Calculated properties

Formula	Space group	Case	Functional	Result
Cu<sub>3</sub>Sr<sub>6</sub>N<sub>5</sub>	P4<sub>2</sub>mc	-	r2SCAN	E<sub>form</sub> -0.62 eV atom⁻¹
CaSeO<sub>3</sub>	P2<sub>1</sub>/c	-	r2SCAN	bulk modulus B 62 GPa
chalcopyrite CdGeP<sub>2</sub>	-	(001) facet	r2SCAN+rVV10	specific surface energy 0.97 J m-2
BaTe<sub>2</sub>O<sub>6</sub>	Cmcm	-	DD-r2SCANH with spin-orbit coupling	calculated bandgap energy 4.31 eV
Ni<sub>4</sub>ScSi	Cmmm	(131) facet, NM calculation	r2SCAN	specific surface energy 2.11 J m-2
LiInO2	I41/amd	-	AFQMC on cohesion (with the RPA's size correction)	atomisation energy per atom calculated with AFQMC 4.42 eV atom⁻¹; proportion of the cohesion energy arising from correlation effects 41 %
IrSrSiN	P4/nmm	-	r2SCAN	E<sub>form</sub> -1.16 eV atom⁻¹
Ir<sub>3</sub>SrGe<sub>2</sub>	P6/mmm	-	r2SCAN	bulk modulus B 174 GPa